Calculated properties

[DFT-PBEsol] Ca3ErGa2 (space group Pmc21): mean linear thermal expansion at 300 K in the full quasi-harmonic approximation by PBEsol = 17.3 10⁻⁶/K, share of the positive part of the expansion at 300 K that modes with a negative Grüneisen parameter cancel, by PBEsol = 0.0 %
[DFT-PBEsol] LaYB4C4 (space group P4/m): mean linear thermal expansion at 300 K in the full quasi-harmonic approximation by PBEsol = 6.0 10⁻⁶/K, share of the other modes' expansion at 300 K that stiffening modes cancel, by PBEsol = 0.0 %
[DFT-PBEsol] LaNiPH2 (space group P63/mmc): mean linear thermal expansion at 300 K in the full quasi-harmonic approximation by PBEsol = 12.0 10⁻⁶/K
[PBEsol, fully quasi-harmonic] Sc2PtGa3 (space group P3m1): mean linear thermal expansion at 300 K in the full quasi-harmonic approximation by PBEsol = 11.8 10⁻⁶/K
[DFT-PBEsol] PrRuBN (space group P4/nmm): mean linear thermal expansion at 300 K in the full quasi-harmonic approximation by PBEsol = 8.2 10⁻⁶/K, absolute value of the mean linear thermal expansion at 300 K by PBEsol = 7.8 10⁻⁶/K
[DFT-PBEsol] CaPbSn (space group Cmcm): mean linear thermal expansion at 300 K in the full quasi-harmonic approximation by PBEsol = 26.4 10⁻⁶/K, share of the other modes' expansion at 300 K that stiffening modes cancel, by PBEsol = 0.0 %, adiabatic warming under pressure at 300 K by PBEsol = 13.4 K/GPa
[DFT-PBEsol] DyMg5CuAg3 (space group P4mm): mean linear thermal expansion at 300 K in the full quasi-harmonic approximation by PBEsol = 23.5 10⁻⁶/K, share of the other modes' expansion at 300 K that stiffening modes cancel, by PBEsol = 0.0 %, mismatch with 21 × 10⁻⁶/K of the mean linear thermal expansion at 300 K by PBEsol = 0.3 10⁻⁶/K
[DFT-PBEsol] LuFeB4 (space group Cmmm): mean linear thermal expansion at 300 K in the full quasi-harmonic approximation by PBEsol = 6.1 10⁻⁶/K, share of the positive part of the expansion at 300 K that modes with a negative Grüneisen parameter cancel, by PBEsol = 0.0 %
[PBEsol, fully quasi-harmonic] CaPd2Si2 (space group I4/mmm): mean linear thermal expansion at 300 K in the full quasi-harmonic approximation by PBEsol = 13.3 10⁻⁶/K
[DFT-PBEsol] DyPd2Sn (space group P63/mmc): mean linear thermal expansion at 300 K in the full quasi-harmonic approximation by PBEsol = 12.6 10⁻⁶/K, share of the positive part of the expansion at 300 K that modes with a negative Grüneisen parameter cancel, by PBEsol = 0.0 %
[DFT-PBEsol] CaPdHg2In2 (space group Pmma): mean linear thermal expansion at 300 K in the full quasi-harmonic approximation by PBEsol = 27.2 10⁻⁶/K, share of the other modes' expansion at 300 K that stiffening modes cancel, by PBEsol = 0.0 %
[DFT-PBEsol] HoPd2Ge2 (space group P4/nmm): mean linear thermal expansion at 300 K in the full quasi-harmonic approximation by PBEsol = 14.2 10⁻⁶/K, share of the positive part of the expansion at 300 K that modes with a negative Grüneisen parameter cancel, by PBEsol = 0.0 %
[DFT-PBEsol] YbPdAl (space group Pnma): mean linear thermal expansion at 300 K in the full quasi-harmonic approximation by PBEsol = 13.9 10⁻⁶/K, share of the other modes' expansion at 300 K that stiffening modes cancel, by PBEsol = 0.0 %, mismatch with 21 × 10⁻⁶/K of the mean linear thermal expansion at 300 K by PBEsol = 8.0 10⁻⁶/K
[DFT-PBEsol] La4Pb3 (space group I-43d): mean linear thermal expansion at 300 K in the full quasi-harmonic approximation by PBEsol = 11.2 10⁻⁶/K, share of the other modes' expansion at 300 K that stiffening modes cancel, by PBEsol = 0.0 %
[DFT-PBEsol] Tm2AlGe2 (space group P4/mbm): mean linear thermal expansion at 300 K in the full quasi-harmonic approximation by PBEsol = 16.1 10⁻⁶/K
[DFT-PBEsol] MgPd6PbB (space group F-43m): mean linear thermal expansion at 300 K in the full quasi-harmonic approximation by PBEsol = 13.1 10⁻⁶/K, share of the other modes' expansion at 300 K that stiffening modes cancel, by PBEsol = 0.0 %
[PBEsol, fully quasi-harmonic] ErAlWO6 (space group P312): mean linear thermal expansion at 300 K in the full quasi-harmonic approximation by PBEsol = 4.9 10⁻⁶/K
[PBEsol, fully quasi-harmonic] Ti2MoAl (space group Fm-3m): mean linear thermal expansion at 300 K in the full quasi-harmonic approximation by PBEsol = 7.5 10⁻⁶/K
[DFT-PBEsol] CoAl3O6 (space group R3): mean linear thermal expansion at 300 K in the full quasi-harmonic approximation by PBEsol = 5.7 10⁻⁶/K, share of the positive part of the expansion at 300 K that modes with a negative Grüneisen parameter cancel, by PBEsol = 0.0 %
[DFT-PBEsol] YRu2P2 (space group I4/mmm): mean linear thermal expansion at 300 K in the full quasi-harmonic approximation by PBEsol = 9.2 10⁻⁶/K, share of the other modes' expansion at 300 K that stiffening modes cancel, by PBEsol = 0.0 %
[DFT-PBEsol] Nb7B6C3 (space group Cmmm): mean linear thermal expansion at 300 K in the full quasi-harmonic approximation by PBEsol = 5.4 10⁻⁶/K, share of the other modes' expansion at 300 K that stiffening modes cancel, by PBEsol = 0.0 %, thermal pressure coefficient from 300 to 1000 K by PBEsol = 5.86 MPa/K
[PBEsol, fully quasi-harmonic] RbHgAs (space group P63/mmc): mean linear thermal expansion at 300 K in the full quasi-harmonic approximation by PBEsol = 28.0 10⁻⁶/K
[DFT-PBEsol] rock salt lanthanum monotelluride (space group Fm-3m): mean linear thermal expansion at 300 K in the full quasi-harmonic approximation by PBEsol = 11.3 10⁻⁶/K, share of the other modes' expansion at 300 K that stiffening modes cancel, by PBEsol = 4 % [measured: linear thermal expansion coefficient = 18 10⁻⁶/K (293 to 573 K, X-ray)]
[DFT-PBEsol] La3GaO (space group Pm-3m): mean linear thermal expansion at 300 K in the full quasi-harmonic approximation by PBEsol = 10.8 10⁻⁶/K, share of the positive part of the expansion at 300 K that modes with a negative Grüneisen parameter cancel, by PBEsol = 0.0 %, absolute value of the change of pressure for each kelvin at fixed volume and 300 K by PBEsol = 2.27 MPa/K